{"formula": "aluminum-doped ZnSe (F-43m) with a dopant concentration of 3.4×10²⁰ atoms/cm³ (1.56% of the zinc replaced)", "case": "periodic array of neutral dopants, at the undoped r2SCAN lattice, no spin-orbit coupling", "xc": "r2SCAN", "remark": "not checked against measurements", "v_doped/v_undoped (band velocity at the Fermi surface, supercell folding corrected)": 1, "band-unfolding weight on the Fermi surface [%]": 98, "aluminum admixture in the band at the Fermi energy [%]": 1.3, "projection of the pristine host band onto the atom the dopant replaces, at the Fermi surface [%]": 0.7}
{"formula": "surface dissociation step CH3F* + * → CH3* + F* on Hf/N-terminated HfN(100)", "xc": "rev-vdW-DF2", "remark": "a structure isn't fully relaxed", "dTS(C-F), breaking bond [Å]": 1.75, "imaginary frequency of the transition state (magnitude, rigid slab) [1/cm]": 457, "net Bader charge of the adsorbate at the transition state [e]": -0.40, "zero-point energy correction to the forward activation energy [eV]": -0.11}
{"formula": "amorphous In-Ga oxide (In:Ga = 2:1)", "case": "O atom (bonded to 3 In; 3.15 Å from the defect) at interstitial H (charge -1; as a hydroxyl; nearest metals In at 2.8 Å, In at 2.8 Å, In at 3.0 Å, In at 3.0 Å and In at 3.2 Å)", "xc": "r2SCAN", "remark": "not checked against measurements; a learned potential made the glass; metals trap two of the electrons, and in HSE06 such forms are almost never as stable as charge +1; includes a lasting rearrangement of the glass; without the cell's charged background, about 0.2 eV higher per unit of positive charge; with the core hole its sign may differ", "initial-state O 1s core-level binding energy shift relative to the O average in the defect-free film [eV]": 0.30, "initial-state ΔBE(O 1s) vs. the same atom without the defect [eV]": 0.11}
{"formula": "MoP", "sg": "P-6m2", "case": "interstitial N, under 1 bar of N2, if no compound forms", "xc": "PBEsol on rescaled r2SCAN geometries", "remark": "not checked against measurements", "base-10 logarithm of the solid solubility of nitrogen at 100 °C in atoms per matrix atom": -38.8, "base-10 logarithm of the solid solubility of nitrogen at 400 °C in atoms per matrix atom": -23.6, "base-10 logarithm of the solid solubility of nitrogen at 800 °C in atoms per matrix atom": -16.6}